{"compound": "tetragonal rutile tin dioxide", "system": "C substitutional on O, charge +2, atom: Sn with 5 O at 2.00 to 2.08 Å, 2.2 Å from the defect", "method": "PBEsol ΔSCF on r2SCAN geometries", "remark": "such values missed their lab check, which had only other elements", "EB(Sn 3d) − EB(Sn 3d, perfect crystal) [eV]": 0.75}
{"compound": "fluorinated In2O3(111) surface of the bixbyite phase at a F coverage of 3.4 nm⁻²", "system": "reaction In(NMe2)3* → In vacancy + In(NMe2)3(g) at a top In atom (originally bonded to 3 O and 3 F), 1.78 nm² surface cell", "method": "RPBE//r2SCAN+rVV10", "remark": "not checked against measurements; a state may be metastable", "desorption energy (E_des) of the etch product [eV]": 0.78}
{"compound": "m-hafnium oxide", "system": "F substitutional on O next to an O monovacancy, lowest-energy structure taken separately for each charge", "method": "HSE06", "remark": "the pair may not be bound; the supercell may bias an open shell's anisotropy; not checked against measurements", "formation energy relative to the unstrained crystal at -1.5% hydrostatic volume strain, charge +2, Fermi energy at the valence band edge [meV]": -32, "formation energy relative to the unstrained crystal at +1.5% hydrostatic volume strain, charge +2, Fermi energy at the valence band edge [meV]": -3, "E_form(ε_biax = -2%) − E_form(ε_biax = 0), (001) plane, q = +2, EF = EV [meV]": -206, "E_form(ε_biax = +2%) − E_form(ε_biax = 0), (001) plane, q = +2, EF = EV [meV]": 25, "formation energy change ΔE_form at the VBM for defect charge +2 (uniaxial stress ∥ [100], -1% strain) [meV]": -72, "formation energy change ΔE_form at the VBM for defect charge +2 (uniaxial stress ∥ [100], +1% strain) [meV]": 62}
{"compound": "(2×1)-reconstructed Si(100) carrying one Cl on every dimer atom", "system": "etch step (*Ge)2(*SiCl)SiCl → the surface without it + SiCl2(g) (SiCl2 leaving, with its neighbour's Cl; Ge in place of two of the site's Si neighbours), 1.18 nm² surface cell", "method": "transition-state theory on r2SCAN+rVV10", "remark": "this method missed its lab check on barriers; for the first to leave a perfect terrace; the products lie above the transition state; the saddle may be that of another motion", "log10 of the rate constant of the barrier-crossing step at 25 °C, with k in s⁻¹": -64.2, "log10 of the rate constant of the barrier-crossing step at 250 °C, with k in s⁻¹": -30.0, "log10 of the rate constant of the barrier-crossing step at 600 °C, with k in s⁻¹": -11.8}
{"compound": "gaseous SMe", "system": "name: methanethiyl radical", "method": "ωB97M-V//ωB97X-D3(BJ)", "S(3p) character of the attached electron's orbital at the anion's equilibrium geometry [%]": 94, "H(1s) character of the attached electron's orbital at the anion's equilibrium geometry [%]": 4, "r_rms of the extra electron's orbital in the relaxed anion [Å]": 1.5}
{"compound": "CaGe2Rh2", "space_group": "No. 139", "method": "r2SCAN + spin-orbit coupling", "remark": "not checked against measurements", "λep": 0.212, "electron–phonon transport coupling parameter λtr for current along a": 0.222, "transport electron-phonon coupling constant λtr along c": 0.214, "ω_log [meV]": 17.5}
{"compound": "gas-phase dissociative electron attachment e⁻ + Ir(MeCp)(cod) → Ir(cod)⁻ + MeCp", "system": "cod: 1,5-cyclooctadiene", "method": "ωB97M-V//ωB97X-D3(BJ)", "remark": "not checked against measurements", "thermochemical threshold at 0 K [eV]": 4.67}
{"compound": "the gas-phase dissociation nPrNH2⁺ → C2H5⁺ + CH2NH2", "system": "parent molecule: propylamine", "method": "ωB97M-V//ωB97X-D3(BJ)", "remark": "not checked against measurements", "D(0 K) [eV]": 2.76}
{"compound": "β-Ga2O3 (C2/m) with Ta on 1.67% of the Ga sites (6.3×10²⁰ cm⁻³)", "system": "periodic array of neutral dopants, site beside 6 O, at the undoped r2SCAN lattice, no spin-orbit coupling", "method": "r2SCAN", "remark": "not checked against measurements", "mean energy of the minority-spin Ta d level in the conduction band (above the valence band edge) [eV]": 5.09, "bottom of the minority-spin Ta d level in the conduction band (above the valence band edge) [eV]": 4.87, "top of the minority-spin Ta d level in the conduction band (above the valence band edge) [eV]": 5.39, "electron filling of the minority-spin tantalum d level within the conduction band [%]": 0.0, "share on Ta of the minority-spin Ta d level in the conduction band [%]": 61}
{"compound": "amorphous oxide with a metal composition of In:Ga:Zn = 1:3:6", "system": "O atom (bonded to 1 In, 1 Ga and 2 Zn; 2.99 Å from the defect) at interstitial H (charge -1; as H on metal; nearest metals Ga at 1.6 Å, Zn at 2.1 Å, In at 2.7 Å, Zn at 3.2 Å and Ga at 3.3 Å)", "method": "r2SCAN", "remark": "not checked against measurements; a learned potential made the glass; usually not the lowest form at this charge; includes a lasting rearrangement of the glass; without the cell's charged background, about 0.2 eV higher per unit of positive charge; with the core hole its sign may differ", "O 1s BE shift (initial state only) vs. mean O BE of the defect-free film [eV]": 0.09, "change in the atom's initial-state O 1s binding energy on introducing the defect [eV]": 0.00}
{"compound": "Pt", "space_group": "Fm-3m", "system": "F trapped at a vacancy, F next to 12 Pt", "method": "r2SCAN", "remark": "not checked against measurements; run without spin, though r2SCAN would give the crystal moments", "ZPE-uncorrected E_bind(F_i–vacancy) with attraction taken as positive [eV]": 2.61, "E_bind(F_i–vacancy) incl. ZPE (attraction positive) [eV]": 2.65}
{"compound": "amorphous oxide with a metal composition of In:Ga:Zn = 3:1:1", "system": "Ga atom (bonded to 5 O; to 4 O without the defect; 3.65 Å from the defect) at an O vacancy (charge +2; the missing O was bonded to 1 In and 2 Ga; nearest metals Ga at 2.0 Å, In at 2.1 Å, Ga at 2.3 Å, Zn at 2.7 Å and In at 3.4 Å)", "method": "r2SCAN", "remark": "not checked against measurements; a learned potential made the glass; without the cell's charged background, about 0.2 eV higher per unit of positive charge; with the core hole its sign may differ", "Ga 1s BE shift (initial state only) vs. mean Ga BE of the defect-free film [eV]": 0.48, "change in the atom's initial-state Ga 1s binding energy on introducing the defect [eV]": 0.01}
{"compound": "lone Ru adatom on a double pseudomorphic Rh layer supported on Ru(0001)", "method": "transition-state theory on PBEsol", "remark": "not checked against measurements; functionals disagree on its spin; the added element's arrangement is assumed", "hopping rate per path in the easiest direction at 25 °C [s⁻¹]": 110000, "hopping rate per path in the easiest direction at 100 °C [s⁻¹]": 3.6e+06, "hopping rate per path in the easiest direction at 250 °C [s⁻¹]": 2e+08, "hopping rate per path in the easiest direction at 400 °C [s⁻¹]": 1.8e+09}
{"compound": "pristine TiN(100)", "system": "reaction MoCl5 → MoCl4* + Cl* at a full inhibitor layer of acetic acid (bound by AcOH → C2H3O2* + ½ H2; 5.6 per nm²), 10 Pa gas pressure, 1.78 nm² cell", "method": "transition-state theory on r2SCAN+rVV10", "remark": "not checked against measurements; a product has no bond to the surface, and might desorb; each molecule is taken to wait as the bound ion; from a constrained structure, not a true saddle; its electronic state is in doubt; the adsorbed precursor is ionized, so this holds only at about one per cell; the product can fall back, so it assumes a further step that takes 1 s; with estimated vibrations", "lg(r_net / s⁻¹) per site, competing pathways excluded, T = 250 °C": -21.0, "lg(r_net / s⁻¹) per site, competing pathways excluded, T = 400 °C": -16.8, "lg(r_net / s⁻¹) per site, competing pathways excluded, T = 550 °C": -15.2}
{"compound": "4-atom Ir nanocluster on a bare rutile TiO2(110) support", "system": "most stable cluster geometry obtained, surface reaction not included", "method": "HSE06+D3(BJ)//r2SCAN+rVV10", "remark": "the same calculation in r2SCAN+rVV10 missed its lab check; depends on the slab's thickness", "energy gain per atom on clustering of isolated adatoms (positive if clustering is favorable) [eV]": 1.97, "cohesive energy per atom of the adsorbed cluster, including its bonding to the surface, vs. free atoms (positive = bound) [eV]": 4.39, "energy required to break up into separate 2- and 2-atom clusters on the surface [eV]": 2.64}
{"compound": "C adsorbed on Si-terminated NbSi2(10-12)", "system": "1.0 C/nm², most stable site", "method": "RPBE on rescaled rev-vdW-DF2 geometries", "remark": "the same calculation in rev-vdW-DF2 missed its lab check on pure metals", "ΔE_ads(C) vs. CH4(g) − 2 H2(g) (< 0 exothermic) [eV]": 2.21}